Computed values

Crystal; Symmetry; System; Theory; Remark; Result
HfZrN2; Pm, no. 6; O dopant on a N site (O_N) (site 1 of 6), substituted fraction x = 1/12; DFT-r2SCAN; -; substitution energy -1.1 eV
(0001) D024 TiNi3 surface; -; thickness t = 10.3 Å; DFT-r2SCAN; -; calculated band gap 0.0 eV
(110) rocksalt YN surface; -; thickness t = 6.9 Å; DFT-PBE; -; ionization energy 2.9 eV
Mn2NiO3; P-3m1, no. 164; neutral interstitial O (O_i), 48-atom host supercell; DFT-PBE; doubtful; largest spin moment on one atom 3.891 μB
(11-20) SrGaSiH surface; P3m1, no. 156; thickness t = 6.3 Å; DFT-PBE; -; surface energy 0.8 J/m2
SnGe15; Cm, no. 8; B dopant on a Ge site (B_Ge) (site 9 of 15), substituted fraction x = 1/30; GFN1-xTB (tight binding); -; density of states within about 0.4 eV of the Fermi level 0.112 states/eV per atom
Hf4AuAgAl6; C2/m, no. 12; neutral Al vacancy (V_Al) (next to 2 Ag and 4 Al), 36-atom host supercell; DFT-PBEsol; -; density of states within about 0.4 eV of the Fermi level 0.745 states/eV per atom
SnSb2S2Te2; R3m, no. 160; sheet, thickness of 2 layers; r²SCAN+rVV10; doubtful; ionization energy 5.3 eV
Pb2SSe; R-3m, no. 166; neutral S vacancy (V_S), 28-atom host supercell, chemical potentials taken from the elemental phases; DFT (LDA); doubtful: it includes the strain energy of another functional's geometry; defect formation energy 2.5 eV
BaSrCuWO6; I-4; -; vdW-DF-cx; doubtful: it relaxed to a cell whose proportions differ from the given one's by over 8%; energy of formation -2.6 eV/atom
Mg3SSeTe; P3m1, no. 156; Al dopant on a Mg site (Al_Mg) (next to 1 S and 3 Se), substituted fraction x = 1/12; DFT-PBEsol; -; "lattice constant a 4.247 Å; lattice constant c 10.37 Å; mean distance from the doped site to its 4 nearest neighbours 2.430 Å; change in volume per atom -0.328 %"
Mg8ZnCdO10; R-3m; -; DFT-PBEsol; doubtful: it includes the strain energy of another functional's geometry; energy of formation -2.5 eV/atom